{"compound": "Zn3Hg2Mg2S7", "space_group": "Cm, no. 8", "method": "PBEsol", "volume [Å³ per atom]": 22}
{"compound": "Sc4CNS2", "space_group": "P2/m", "method": "r2SCAN", "volume [Å³ per atom]": 15}
{"compound": "Cs2ZnSnTe2Se2", "space_group": "C2", "method": "LDA", "volume [Å³ per atom]": 33}
{"compound": "Rb2CuAuCl2Br4", "space_group": "I4/mmm", "method": "r2SCAN", "volume [Å³ per atom]": 30}
{"compound": "InAl7P8", "space_group": "P-3m1, no. 164", "method": "PBEsol", "volume [Å³ per atom]": 17}
{"compound": "Pd2Sr2Si3Ge3", "space_group": "C2, no. 5", "method": "r2SCAN", "volume [Å³ per atom]": 20}
{"compound": "Ga3AlAu4Zr4", "space_group": "P-43m, no. 215", "method": "MACE-MPA-0 (machine-learned potential)", "volume [Å³ per atom]": 21}
{"compound": "AlPt2CaSi", "space_group": "P4/nmm, no. 129", "method": "r2SCAN", "volume [Å³ per atom]": 18}
{"compound": "Sc4CSe2S", "space_group": "I-4m2, no. 119", "method": "PBEsol", "volume [Å³ per atom]": 17}
{"compound": "Al4GaAs3Sb2", "space_group": "I-4m2, no. 119", "method": "r2SCAN", "volume [Å³ per atom]": 25}
{"compound": "NiVGe", "space_group": "Pnma, no. 62", "method": "r2SCAN+rVV10", "volume [Å³ per atom]": 13}
{"compound": "Zr4Co3RuSi4", "space_group": "P-1", "method": "PBEsol", "remark": "doubtful: it relaxed to a cell whose proportions differ from the given one's by over 8%", "volume [Å³ per atom]": 15}
{"compound": "WMo3S4Se4", "space_group": "Pm, no. 6", "method": "HSE06+D3", "volume [Å³ per atom]": 19}
{"compound": "WTa2N3", "space_group": "P-6m2, no. 187", "method": "PBEsol", "volume [Å³ per atom]": 10}
{"compound": "Nb3C", "space_group": "Pmmn, no. 59", "method": "PBEsol", "volume [Å³ per atom]": 15}
{"compound": "KFr3Cl4", "space_group": "Cmmm, no. 65", "method": "PET-MAD-S 1.6+D3(BJ) (machine-learned potential)", "volume [Å³ per atom]": 41}
{"compound": "K4NaLiP2", "space_group": "C2/m", "method": "PBEsol", "volume [Å³ per atom]": 28}
{"compound": "IrCoSrGe2", "space_group": "F222, no. 22", "method": "PBEsol", "volume [Å³ per atom]": 18}
{"compound": "K2SiAs2", "space_group": "Ibam, no. 72", "method": "vdW-DF3-opt1", "volume [Å³ per atom]": 29}
{"compound": "Sc3RuAl3Sn2", "space_group": "P-62m", "method": "PBEsol", "volume [Å³ per atom]": 19}
{"compound": "Sc5SiS5", "space_group": "C2/m", "method": "r2SCAN", "volume [Å³ per atom]": 20}
{"compound": "TiHfGe2Se8", "space_group": "I-4, no. 82", "method": "PET-MAD-S 1.6 (machine-learned potential)", "volume [Å³ per atom]": 22}
{"compound": "ZnAu2MgBa", "space_group": "C2, no. 5", "method": "PBEsol", "volume [Å³ per atom]": 23}
{"compound": "TiCoAl", "space_group": "Cmcm", "method": "r2SCAN", "volume [Å³ per atom]": 13}
{"compound": "Cd5Zn3Hg2S4Se6", "space_group": "Cm, no. 8", "method": "r2SCAN", "volume [Å³ per atom]": 26}
{"compound": "AlAgSr2", "space_group": "P21/m, no. 11", "method": "PET-OMat-S (machine-learned potential)", "remark": "doubtful: it relaxed to a cell whose proportions differ from the given one's by over 8%", "volume [Å³ per atom]": 33}
{"compound": "MoW2Al3O12", "space_group": "C2/m", "method": "PBEsol", "volume [Å³ per atom]": 10}
{"compound": "silver tetrabromomercurate", "space_group": "I-4, no. 82", "method": "r2SCAN+SOC", "volume [Å³ per atom]": 32}
{"compound": "CeYAg4In2", "space_group": "P4/mmm", "method": "PET-OMat-S (machine-learned potential)", "volume [Å³ per atom]": 22}
{"compound": "PbTi2N", "space_group": "R-3m, no. 166", "method": "HSE06", "volume [Å³ per atom]": 15}
{"compound": "Ni5PdPtCo", "space_group": "P4/mmm, no. 123", "method": "MACE-MPA-0 (machine-learned potential)", "volume [Å³ per atom]": 12}
{"compound": "NbCo2Ge2", "space_group": "I4/mmm, no. 139", "method": "PBEsol", "volume [Å³ per atom]": 14}